Computed values

Q: What does r²SCAN give for Ba2Mg12Ag5 in R-3m?
A: The colour CIELAB (L*) is 88, the colour CIELAB (a*) is -1, the colour CIELAB (b*) is 3 and the colour CIELAB (C*) is 3.

Task: estimate the r²SCAN result for Na4Pa3TaN8 in R-3m.
Answer: r2SCAN gap without the coupling 1.81 eV

Task: estimate the r²SCAN result for Ni3Ir2Cu in Fddd.
Answer: resistivity times mean free path along worst axis 18.7 ×10⁻¹⁶ Ω m² and spin polarisation of current 22 %

Q: What does r²SCAN give for Ti6CuSb2 in P-62m?
A: The bulk modulus is 122 GPa.